Formula & Symmetry & System & Theory & Result \\
\hline
BaPdRuSiGe & #21 & (1,1) superlattice & PET-OMAD-S (machine-learned potential) & G$_{H}$ 45.39 GPa; E$_{VRH}$ 110.9 GPa; Hill-averaged Poisson ratio 0.222; longitudinal wave velocity of the polycrystalline aggregate 4.181 km s⁻¹; transverse wave speed c$_{T}$ in a polycrystalline solid 2.499 km s⁻¹; elastic Debye temperature θ$_{D}$ 301.6 K \\
TaVNi$_{6}$ & #25 & (1,1) superlattice & PET-OMat-S (machine-learned potential) & G$_{H}$ 87.59 GPa; E$_{VRH}$ 231.3 GPa; highest zone-center phonon frequency of the computed cell 269.4 1/cm; Hill-averaged Poisson ratio 0.321; longitudinal wave velocity of the polycrystalline aggregate 5.667 km s⁻¹; transverse wave speed c$_{T}$ in a polycrystalline solid 2.912 km s⁻¹ \\
ordered HgSe$_{0.5}$S$_{0.5}$ & #115 & (2,2) superlattice & Stillinger-Weber (force field) & G$_{H}$ 21.22 GPa; E$_{VRH}$ 56.88 GPa; Hill-averaged Poisson ratio 0.340; longitudinal wave velocity of the polycrystalline aggregate 3.309 km s⁻¹; transverse wave speed c$_{T}$ in a polycrystalline solid 1.629 km s⁻¹; elastic Debye temperature θ$_{D}$ 182.4 K \\
Sr4CuAuBi2 & P4/mmm & 1 + 1 superlattice & PET-MAD-S 1.6+D3(BJ) (machine-learned potential) & G$_{H}$ 16.63 GPa; E$_{VRH}$ 42.83 GPa; Hill-averaged Poisson ratio 0.288; longitudinal wave velocity of the polycrystalline aggregate 2.840 km s⁻¹; transverse wave speed c$_{T}$ in a polycrystalline solid 1.549 km s⁻¹; elastic Debye temperature θ$_{D}$ 164.1 K \\
VMoB3 & Amm2 & 1 + 1 superlattice & MACE-MPA-0 (machine-learned potential) & G$_{H}$ 221.2 GPa; E$_{VRH}$ 546.8 GPa; highest zone-center phonon frequency of the computed cell 898.0 1/cm; Hill-averaged Poisson ratio 0.236; longitudinal wave velocity of the polycrystalline aggregate 9.766 km s⁻¹; transverse wave speed c$_{T}$ in a polycrystalline solid 5.742 km s⁻¹ \\
InGa3N2As2 & P-4m2 & - & PET-OMat-S (machine-learned potential) & G$_{H}$ 35.30 GPa; E$_{VRH}$ 93.37 GPa; c$_{11}$ 137.8 GPa; c$_{12}$ 59.37 GPa; c$_{13}$ 70.23 GPa; c$_{33}$ 115.9 GPa \\
CdTiAlGa & Pmm2 & 2 + 2 superlattice & MACE-MPA-0 (machine-learned potential) & G$_{H}$ 55.81 GPa; E$_{VRH}$ 140.8 GPa; Hill-averaged Poisson ratio 0.261; longitudinal wave velocity of the polycrystalline aggregate 5.224 km s⁻¹; transverse wave speed c$_{T}$ in a polycrystalline solid 2.970 km s⁻¹; elastic Debye temperature θ$_{D}$ 383.3 K \\
ordered Mg$_{2}$Zn$_{1.5}$Cd$_{1.5}$Co & #166 & (1,1) superlattice & MACE-MPA-0 (machine-learned potential) & G$_{H}$ 33.94 GPa; E$_{VRH}$ 87.83 GPa; c$_{11}$ 117.0 GPa; c$_{12}$ 54.08 GPa; c$_{13}$ 43.51 GPa; c$_{33}$ 123.2 GPa \\
Zr$_{6}$FeSe$_{2}$ & #189 & - & MACE-MPA-0 (machine-learned potential) & G$_{H}$ 54.32 GPa; E$_{VRH}$ 145.2 GPa; c$_{11}$ 206.8 GPa; c$_{12}$ 114.9 GPa; c$_{13}$ 118.7 GPa; c$_{33}$ 213.9 GPa \\
CuInSeS & Pmm2 & 1 + 1 superlattice & BEEF-vdW & G$_{H}$ 21.66 GPa; E$_{VRH}$ 57.34 GPa; highest zone-center phonon frequency of the computed cell 258.7 1/cm; Hill-averaged Poisson ratio 0.324; longitudinal wave velocity of the polycrystalline aggregate 4.086 km s⁻¹; transverse wave speed c$_{T}$ in a polycrystalline solid 2.087 km s⁻¹ \\
TiPtPdAu & I-4m2 & - & EAM (force field) & G$_{H}$ 33.47 GPa; E$_{VRH}$ 94.29 GPa; c$_{11}$ 192.6 GPa; c$_{12}$ 148.1 GPa; c$_{13}$ 169.5 GPa; c$_{33}$ 210.1 GPa \\
CaLaTeSe & #99 & (2,2) superlattice & PET-OMAD-S (machine-learned potential) & G$_{H}$ 24.27 GPa; E$_{VRH}$ 63.08 GPa; Hill-averaged Poisson ratio 0.299; longitudinal wave velocity of the polycrystalline aggregate 3.932 km s⁻¹; transverse wave speed c$_{T}$ in a polycrystalline solid 2.104 km s⁻¹; elastic Debye temperature θ$_{D}$ 227.2 K \\